DFT results

compound  space group  system  method  remark  electron band mass [mₑ]
CsNa2CuSe2  P4mm  -  DFT-LDA  -  0.11
scandium oxysulphide  #194  [1-100] axis strained by +1.5%, remaining dimensions unchanged  DFT (PBE)  -  0.81
Ba2Hf2O5S  #139  uniaxial [110] strain of -0.75%  DFT (PBE)  -  0.43
Zr2TiGeO8  Cm  -3.6% biaxial strain in the (010) plane  DFT-LDA  doubtful  4.27
SnSi2O6  C2  -1.2% biaxial strain in the (100) plane  DFT (PBEsol)  -  0.56
SrPbHf2O6  I-42m  -  AM05  doubtful  0.45
BeZnTe2  #156  -  AM05  -  0.34
ordered Cd0.5Zn0.5Te  #160  -  revTPSS  -  0.08
Ba2Ta2O7  Fd-3m  -  DFT (PBEsol)  -  0.80
CrMoO6  #11  -  r2SCAN meta-GGA  -  1.77
In2Ga3AlAs6  #1  (001) plane strained biaxially by -1.2%  r2SCAN meta-GGA  -  0.06
HfSi3O8  #10  at the lattice parameters of GeSi3O8  DFT (PBE)  -  0.82
Ta2NbVO10  #6  -  DFT (PBEsol)  -  1.94
InGaAlAs3  #43  -  PBE+D3(BJ)  -  0.05
ordered Sn0.5Ge0.5O2  #31  uniaxial [100] strain of +4.5%  DFT (PBEsol)  -  0.16
cubic perovskite calcium titanium trioxide  -  -  DFT-LDA  -  0.51